Simulation summary

- wurtzite gallium(III) nitride, Os_Ga, charge +2, spin 1/2, about Cs symmetry, nucleus: Ga with 4 N at 1.91 to 2.06 Å, 3.17 Å from the atom with the most spin, mean of 2 alike: r²SCAN on HSE06 geometries CQ(⁶⁹Ga) 35.7 MHz, net unpaired spin inside the atomic Voronoi polyhedron 0.013 electrons
- ordered Mg0.125Zn0.875Se in F-43m, Ru_Mg, ordered alloy: DD-RSH-CAM maximum stable charge state, q_max 2 e, lowest charge state that is stable -1 e
- amorphous In-Ga-Zn oxide (In:Ga:Zn = 1:1:4), Zn atom (bonded to 4 O; 2.97 Å from the defect) at interstitial H (charge +1; as a hydroxyl; nearest metals Zn at 2.4 Å, Ga at 2.4 Å, Zn at 2.6 Å, In at 2.7 Å and Ga at 2.8 Å): r2SCAN meta-GGA (remark: such values missed their lab check; a learned potential made the glass; includes a lasting rearrangement of the glass) ⁶⁷Zn quadrupole coupling constant (C_Q) 11.4 MHz, quadrupole asymmetry parameter η 0.45
- Si dangling bond with back-bonds to two Si and one Ge near the interface between the HfO2/SiO2 bilayer and Si0.75Ge0.25(001) pseudomorphic to Si, 0.4 Å into the Si0.75Ge0.25 from interface 1, the upper (001) face of Si0.75Ge0.25 against SiO2, total charge 0, reaction: Si• + NH3 → Si-NH2 + H: LC-ωPBE (remark: one path at one site in one model; the bonds that change differ from those named; the released atom ends up bonded, not free; not checked against measurements) EIS − E(DB⁰) − E(NH3, gas) -0.33 eV, ETS relative to neutral DB + NH3(g) 0.98 eV